DFT results

bare Cu(111), RuO4 adsorbed on a full inhibitor layer of benzotriazole (bound by benzotriazole → C6H4N3* + ½ H2; 4.7 per nm²), less one molecule per cell,, 1.48 nm² cell by transition-state theory on rev-vdW-DF2//r2SCAN+rVV10 (remark: not checked against measurements; it binds more strongly between the inhibitors; the adsorbed precursor is ionized, so this holds only at about one per cell; with estimated vibrations) → activation energy of non-dissociative desorption at 250 °C (Arrhenius) 0.42 eV, log10 of the rate constant for non-dissociative desorption in s⁻¹ at 150 °C 10.4, log10 of the rate constant for non-dissociative desorption in s⁻¹ at 250 °C 11.4, log10 of the rate constant for non-dissociative desorption in s⁻¹ at 350 °C 12.0
single Cu adatom on Ir(111) with both in-plane lattice constants reduced by 1.5% by r2SCAN+rVV10 (remark: not checked against measurements) → lowest hopping diffusion barrier 0.158 eV
amorphous oxide with a metal composition of In:Ga:Zn = 1:3:6, O atom (bonded to 1 In, 1 Ga and 1 Zn; to 1 Ga and 2 Zn without the defect; 3.73 Å from the defect) at an O vacancy (charge +2; the missing O was bonded to 1 Ga and 3 Zn; nearest metals Zn at 2.0 Å, Zn at 2.5 Å, Zn at 2.7 Å, Ga at 2.8 Å and Ga at 3.1 Å) by r2SCAN (remark: not checked against measurements; a learned potential made the glass; includes a lasting rearrangement of the glass; without the cell's charged background, about 0.2 eV higher per unit of positive charge; with the core hole its sign may differ) → initial-state oxygen 1s core-electron binding energy minus its mean value in the film without defects 0.14 eV, initial-state contribution to the O 1s binding energy shift, referenced to the same atom with no defect present -0.20 eV
P-4m2 phase of Si3Ge with tin substituted for 2.08% of its silicon atoms (7.5×10²⁰ dopants per cm³), ordered alloy, periodic array of neutral dopants, site beside 2 Si and 2 Ge, at the undoped r2SCAN lattice, site symmetry mm2, no spin-orbit coupling by HSE06 on r2SCAN geometries (remark: not checked against measurements; another form is close in energy, and other methods may prefer it) → folding-corrected conduction band slope dE/dk relative to the undoped band's, at the energy one electron per dopant would fill up to 1, unfolded conduction-band spectral weight at the Fermi level expected for one electron per dopant 99 %, Sn character of the conduction band at the Fermi level corresponding to one electron per dopant 2.0 %, conduction-band character from the original atom on the dopant site before substitution, at the one-electron-per-dopant Fermi level 1.5 %
SiF* on Mo(321), in-plane cell area 1.11 nm² by rev-vdW-DF2 → coverage-dependent average formation energy per adsorbate, θ = 0.9 nm⁻², relative to HF, SiH4 and H2 in the gas phase -3.01 eV, coverage-dependent average formation energy per adsorbate, θ = 3.6 nm⁻², relative to HF, SiH4 and H2 in the gas phase -2.89 eV, coverage-dependent average formation energy per adsorbate, θ = 5.4 nm⁻², relative to HF, SiH4 and H2 in the gas phase -2.79 eV, coverage-dependent average formation energy per adsorbate, θ = 7.2 nm⁻², relative to HF, SiH4 and H2 in the gas phase -2.67 eV, coverage-dependent average formation energy per adsorbate, θ = 9.0 nm⁻², relative to HF, SiH4 and H2 in the gas phase -2.58 eV, coverage-dependent average formation energy per adsorbate, θ = 10.8 nm⁻², relative to HF, SiH4 and H2 in the gas phase -2.49 eV
N solute at the (11-23)[1-100] symmetrical tilt grain boundary in hcp Ru, minimum-energy interstitial configuration, one solute per 0.83 nm² by r2SCAN (remark: this method missed its lab check) → ΔE_seg from a bulk Ru interstitial site (negative = attractive) -1.55 eV
hydroxylated MgO(111), with 13.1 bridging OH per nm², band of the Mo-O stretch of O bonded to three Mg and Mo (mixed with the skeletal bend at Mg bonded to six O; one mode per cell) at the reacting site after the step O-H* + MoO2Cl2 → O-MoO2Cl* + HCl, in-plane cell area of 0.9 nm² by rev-vdW-DF2 (remark: such values missed their lab check in r2SCAN+rVV10; the product may have lower forms) → harmonic frequency 743 1/cm
isolated neutral Ne–Bi diatomic system, lowest-energy state found, μ > 0 for Bi(δ+) polarity by scalar-relativistic r2SCAN → dipole moment at a separation of 2 Å -2.05 D, dipole moment at a separation of 2.2 Å -1.64 D, dipole moment at a separation of 2.4 Å -1.21 D, dipole moment at a separation of 2.6 Å -0.86 D, dipole moment at a separation of 2.8 Å -0.59 D, dipole moment at a separation of 3 Å -0.40 D
an isolated pair of neutral Tc and Au atoms, lowest electronic state found, spin-unrestricted by scalar-relativistic r2SCAN → expectation value of the S² operator with the atoms 0.9 Å apart 2.03, expectation value of the S² operator with the atoms 1 Å apart 2.02, expectation value of the S² operator with the atoms 1.1 Å apart 2.02, expectation value of the S² operator with the atoms 1.2 Å apart 2.01, expectation value of the S² operator with the atoms 1.3 Å apart 2.01, expectation value of the S² operator with the atoms 1.4 Å apart 2.01
In5IrLa (space group P4/mmm), relaxed using the r2SCAN functional by r2SCAN with spin–orbit coupling + Boltzmann transport with a constant mean free path (remark: the same calculation in r2SCAN missed its lab check) → 295 K Hall concentration (unsigned, from the mean Hall coefficient) 8.32 ×10²² cm⁻³, ratio of Hall mobility to mean free path (in nm) at 295 K 0.396 cm²/Vs
CH2OH* → CH2* + OH* on Rh(111) by non-spin-polarized r2SCAN+rVV10//rev-vdW-DF2 (remark: the same calculation in rev-vdW-DF2 missed its lab check; these minima needn't be the lowest) → forward activation energy from the local minimum immediately preceding the transition state 0.932 eV, barrier of the reverse reaction from the nearest minimum on the product side of the transition state 1.263 eV
6-layer stack of H-MoTe2 in AbA BcB CaC AbA BcB CaC stacking, site order: bottom to top, uppercase = anion by HSE06-D3(BJ) on r2SCAN+rVV10 geometries (remark: not checked against measurements) → electrostatic potential offset between vacuum plateaus (top minus bottom) -264.6 mV, 2D electric polarization along the upward surface normal -2.343 pC/m
Pb4Pt (space group P4/nbm), relaxed using the r2SCAN functional by r2SCAN with spin–orbit coupling → mean Fermi velocity v_F 5.63 ×10⁵ m/s
hydroxylated monoclinic HfO2(-111), with 2.3 terminal OH and 2.3 bridging OH per nm², C atom (bonded to 3 H and C; one of 2 alike) of intact adsorbed Hf(MeCp)2Me(OMe), coverage 0.76 per nm² by r2SCAN+rVV10 → C–H bond length 1.09 Å, bonded C–C distance 1.49 Å, perpendicular height above the outermost heavy atom of the adsorbate-free substrate 1.6 Å
β-phase Si3N4 (0001) surface with areal densities of 6.0 NH2/nm² and 6.0 NH/nm², band of the antisymmetric N-H stretch of hydrogen-bonded NH2 bonded to Si (one mode per cell) at the reacting site after the step N-H* + Hf(MeCp)2Me(OMe) → N-Hf(MeCp)2(OMe)* + CH4, in-plane cell area of 1.5 nm² by r2SCAN+rVV10 (remark: such values missed their lab check in r2SCAN+rVV10; the product may have lower forms; rough for a hydrogen-bonded group) → fundamental frequency in the Morse oscillator model 3441 1/cm
the gas-phase ion-pair formation e⁻ + AgCl(PMe3) → Ag(PMe3)⁺ + Cl⁻ + e⁻ by r2SCAN-D4//ωB97X-D3(BJ) (remark: not checked against measurements) → thermochemical onset at 0 K 6.23 eV
Si4O5N2 film on the Si(001) substrate, model's 20 N atoms bonded to three Si in the amorphous Si4O5N2 in a stack by PBEsol on HSE06 geometries (remark: atoms' shifts narrowly missed their lab check; one small model of the interface) → average initial-state N 1s core-level shift relative to the mean binding energy inside the amorphous Si4O5N2 0.10 eV, minimum initial-state N 1s core-level shift relative to the mean line inside the amorphous Si4O5N2 -0.57 eV, N 1s ΔBE_max (initial state, vs. a-Si4O5N2 interior mean) 0.76 eV
W(110) (clean surface), N atom (bonded to 2 C and Si, and to W of the surface; one of 2 alike) of intact adsorbed SiMe2(NMe2)2, adsorption density 0.88 nm⁻² by r2SCAN+rVV10 (remark: at best metastable, as a reacted form is lower) → N–C bond length 1.49 Å, N–Si bond length 1.81 Å, N–W bond length to the surface 2.39 Å, perpendicular height above the outermost heavy atom of the adsorbate-free substrate 2.5 Å
SiCl3I* → SiCl2I* + Cl* on C49 TiSi2(021) (Si-terminated, a < c < b setting) by rev-vdW-DF2 (remark: this method missed its lab check) → activation energy from the adsorbed reactant 0.51 eV, E_TS relative to the gas-phase reactant 0.07 eV
a free-standing (001) film of 6 cation layers cut from monoclinic (P21/c) ZrO2, 2×1 cell, bare by HSE06 on r2SCAN+rVV10 geometries (remark: not checked against measurements; the k-mesh can miss a band edge) → ionisation energy (mean of both faces) 8.86 eV, mean electron affinity of the two faces 3.49 eV, calculated bandgap energy (counting any surface states) 5.4 eV
interstitial H near the interface of nitrided SiO2 on 4H-SiC(11-20), 6.8 Å into the 4H-SiC from interface 2, bonded to 1 C at charge +1, bonded to 4 Si at charge -1 by HISS (remark: one site in one model; shallow levels aren't counted) → lowest-formation-energy charge state with the Fermi level at the valence band edge of 4H-SiC 1 e, q(E_F = E_C), 4H-SiC -1 e
Si2H6* on the Si-terminated RhSi(011) surface (MnP structure type, axes b < a < c) by r2SCAN+rVV10//rev-vdW-DF2 (remark: the same calculation in rev-vdW-DF2 missed its lab check; some starts fell apart, so it may be short-lived) → adsorption energy E_ads (negative = bound) -1.05 eV, formation energy ΔE_f with respect to gaseous SiH4 and H2 -0.92 eV
ZrO2:Ce (Pca2₁, Ce on 6.25% of cation sites), (001) film, +1% biaxial strain, Zr30Ce2O64 SQS cell, homogeneous polarization switching via Pbcm with O crossing the cation planes by PBEsol (remark: the same calculation in r2SCAN+rVV10 missed its lab check; real films switch at far lower fields) → intrinsic coercive field from the maximum slope of the switching path, forward 13.9 MV/cm, intrinsic E_c from the steepest slope of the path (backward) 13.8 MV/cm
the gas-phase dissociative electron attachment e⁻ + BMe(OH2) → B(OH2)⁻ (as loosely held pieces) + CH3 by PBE0-D3(BJ)//ωB97X-D3(BJ) (remark: not checked against measurements) → thermochemical onset at 0 K -1.69 eV
Zn(OH)⁺ + H dissociation pathway of isolated ZnH(OH)⁺ by ωB97M-V//ωB97X-D3(BJ) (remark: not checked against measurements) → 0 K dissociation energy 1.53 eV
aqueous cleavage of the Si-Br bond of Si(SiH3)3-Br (a cluster model of silicon after a halogen's etch) by water (helped by F⁻), associative pathway, 3 additional explicit waters, etchant concentration 1 mol/L by ωB97M-V/SMD//B3LYP-D4 (remark: this method missed its lab check; the change with temperature is unreliable; rough, as its top isn't a saddle) → Gibbs free energy barrier at 80 °C (largest rise from the reactants or any preceding minimum) 37.1 kJ mol⁻¹, log10 of the reaction rate per bond in 1/s from the Eyring equation at 80 °C with 1 M etchant 7.4
θ-Al2O3, diffusion of interstitial Na, path: the lowest for long-range travel along one line, charge +1 by r2SCAN (remark: a rival form or path lies close; not checked against measurements) → minimum eigenvalue of ΔP_ij = P_ij(saddle) − ⟨P_ij(ground state)⟩, averaged over orientations, P being the elastic dipole tensor (positive for expansion) -1.2 eV, ΔP_2 (ΔP_1 ≤ ΔP_2 ≤ ΔP_3), principal values of the saddle-point elastic dipole minus the orientation-averaged ground-state dipole, positive = expansive 2.8 eV, largest principal value of the saddle-point elastic dipole tensor relative to the orientationally averaged ground-state dipole tensor (positive for lattice expansion) 3.7 eV
the aqueous cleavage of the Hf-O bond of Hf(OH)3-OTi(OH)3 (a cluster model of doped or mixed HfO2) by HF with H3O⁺, 3 further explicit waters, etchant at 1 mol/L, its parts already together, a path on which the metal first binds the new group by PBE0-D3(BJ)/SMD//B3LYP-D4 (remark: this method missed its lab check; includes the metal's uptake of water; the metal may hold too few waters; forms with a further bridge, which can be much lower, were left out) → complexation free energy at 25 °C (reactant complex minus separated reactants) -79.9 kJ mol⁻¹, Gibbs free energy of the first transition state (Hf-F bond formation) relative to the separated reactants at 25 °C -34.7 kJ mol⁻¹, ΔG(INT1) at 25 °C relative to separated reactants (scissile bond intact, incoming non-water ligand coordinated to the metal) -110.9 kJ mol⁻¹, second-intermediate free energy referenced to the free reactants (bond not yet broken, entering group other than water bonded to the metal, 25 °C) -65.6 kJ mol⁻¹, Gibbs free energy of the product complex relative to the separated reactants at 25 °C -74.4 kJ mol⁻¹
otherwise hydrogen-terminated Si(110) surface, reaction I* + H* → HI(g) (recombinative desorption) at two bonded surface atoms (Si-I and Si-H), A = 1.25 nm² per surface cell by r2SCAN+rVV10 → zero-point correction to the activation barrier -0.12 eV
amorphous oxide with a metal composition of In:Ga:Zn = 3:2:1, O atom (neighbours In at 2.19 Å (which has 6 O), In at 2.19 Å (5 O), In at 2.23 Å (5 O), In at 2.50 Å (6 O), In at 2.54 Å (5 O); 2.64 Å from the defect) at interstitial H (charge -1; as H on metal; nearest metals In at 1.7 Å, In at 2.0 Å, Ga at 2.6 Å, Ga at 2.7 Å and Ga at 3.5 Å) by r2SCAN (remark: not checked against measurements; a learned potential made the glass; usually not the lowest form at this charge; without the cell's charged background, about 0.2 eV higher per unit of positive charge; with the core hole its sign may differ) → initial-state oxygen 1s core-electron binding energy minus its mean value in the film without defects 0.03 eV, initial-state contribution to the O 1s binding energy shift, referenced to the same atom with no defect present -0.49 eV
an O vacancy with added 2 H near the interface of amorphous SiO2 on amorphous InGaZnO4, 1.3 Å into the amorphous InGaZnO4 from interface 1 by r2SCAN (remark: one site in one model; a lower structure may be missing; the passivant doesn't stay bonded at the defect; includes a wider rearrangement of the stack; an unsure charge correction; not checked against measurements) → DFT reaction energy of passivation against H2 molecules, E_F at mid-gap in amorphous InGaZnO4 (negative values exothermic) -2.66 eV
gaseous Ta(NtBu)F⁻, anion of: (tert-butylimido)fluorotantalum by ωB97M-V//ωB97X-D3(BJ) → multiplicity of the most stable spin state 2